First-principles data

Compound  Case  Functional  Remark  ¹⁷O quadrupole coupling constant (C_Q) [MHz]
a-InGaZnO4 (cooling rate 3 K/ps)  O atom (bonded to 1 In and 2 Ga at 1.84 to 2.28 Å), melt-quench model no. 5, without defects  HSE06 on r2SCAN geometries  such values missed their lab check; a learned potential made the glass  4.72